Compound  Space group  System  experimental value  Method  Remark  Result
SbScSeTe2  R3m  -  -  rVV10  -  elastic constant C13 19.87 GPa; elastic constant C33 49.36 GPa; elastic constant C44 18.54 GPa; Poisson's ratio (Hill average) 0.265
beta-AlNi  -  (110) face, thickness t = 4.1 Å  -  WC  -  density of states within about 0.2 eV of the Fermi level 0.740 states/eV per atom
ordered Bi2S1.5Te1.5  C2/m  -  -  PET-MAD-S 1.6+D3(BJ) (machine-learned potential)  -  lowest optical phonon at the zone centre (negative if imaginary) 36.92 cm⁻¹
CsI  -  film, in (110) orientation,, ca. 11 Å thick, outermost cesium exchanged for potassium  -  LDA  -  computed smallest direct gap 3.084 eV
ordered HfS0.5Se0.5Te  Cm  As_{S} (site 2 of 2), on 1 of 4 sublattice sites  -  SevenNet-0 (machine-learned potential)  doubtful: it includes the strain energy of another functional's geometry  substitution energy 1.8 eV
Al5As3Sb2  C2  Se substituting for Sb, 1 in 6  -  PET-OMAD-S (machine-learned potential)  -  substitution energy -1.0 eV
P-AuBr  -  Zn_{Au}, doped at 1 in 16, biaxially strained by -1.6% in the (001) plane  -  PBE+D3(BJ)  doubtful: the moment doesn't fit the electron count, so bands are partly filled on this k-mesh  net spin moment of the cell 0.548 μB; largest spin moment on one atom 0.098 μB
wolframite-type O4ScTa  P2/c  -  -  PBEsol0  -  computed band gap 6.5 eV
Cr2SbTe  P-6m2  (11-20) face, thickness t = 8.0 Å  -  GGA-PBEsol  -  computed band gap 0.0 eV
MoW6  C2/m  -  -  EAM (force field)  -  bulk modulus 303 GPa
monoclinic HfO2  P21/c  (001) surface, 10.3 Å film  HfO2 (phase not stated): electron affinity = 2.7 eV  GGA-PBE  -  electron affinity 3.4 eV
Cd4SSe2Te  P3m1  neutral S vacancy, 32-atom cell, from the pure elements  -  PET-MAD-S 1.6 (machine-learned potential)  -  formation energy 3.0 eV